DFT results

vdW-DF-cx predicts that ordered Ge0.625Si0.375 [Pmm2, #25] (uniaxially strained by +1.5% along [100], zero transverse strain) has a computed E_gap of 0.35 eV. LAK gives a 2D slab of SnSSe a computed E_gap of 1.56 eV. HSEsol predicts that cubic CaTiO3 (+1% biaxial strain parallel to (001)) has a computed E_gap of 3.23 eV. Experiment gives unstrained CaTiO3 (Pnma) a band gap of 3.5 eV (powder). GW (G0W0@LDA) predicts that ordered Ge0.5Si0.5O2 [Cmmm, #65] (uniaxially strained by +3% along [010], zero transverse strain) has a computed E_gap of 5.03 eV. HSE predicts that Ga4N3P [Pmm2, #25] (remark: doubtful: the step to a band edge, which was taken from another method's bands, may not hold here) has a computed E_gap of 0.98 eV. GGA-PBE gives ScCrInC [P-6m2, #187] (at the lattice parameters of ScNbInC) a computed E_gap of 0.00 eV. GGA-PBEsol predicts that C [Fd-3m, #227] has a computed E_gap of 4.06 eV. In experiments on it, the band gap is 5.47 eV (diamond, 300 K). HSE gives MnSe [P6_3/mmc, #194] (+1.5% biaxial strain parallel to (10-10)) (remark: doubtful: the step to a band edge, which was taken from another method's bands, may not hold here) a computed E_gap of 1.44 eV. Experimentally, unstrained MnSe (NaCl type, Fm-3m) has a band gap of 2.5 eV. GGA-PBE predicts that FeCo3 [Pm-3m, #221] has a computed E_gap of 0.00 eV. AM05 predicts that Sr3GeS [P3m1, #156] (+3% biaxial strain parallel to (0001)) has a computed E_gap of 0.21 eV. r²SCAN gives HfTaTi2Si4 [Pm, #6] a computed E_gap of 0.00 eV. GGA-PBEsol gives ScAg2Cd [Fm-3m, #225] a computed E_gap of 0.00 eV. LDA predicts that ordered In0.5Ga0.25Al0.25Sb [Fmm2, #42] (-1.5% biaxial strain parallel to (001)) has a computed E_gap of 0.00 eV. GGA-PBE gives Ba2Ru2N3F3 [Fmm2, #42] (+1.6% axial strain in the [100] direction) a computed E_gap of 0.00 eV. GGA-PBEsol predicts that BaCu2As2 [I4/mmm, #139] has a computed E_gap of 0.00 eV. r²SCAN gives body-centered tetragonal In (at 2 GPa) a computed E_gap of 0.00 eV. When In (I4/mmm) at ambient pressure is measured, the band gap is 0 eV (a metal, no gap).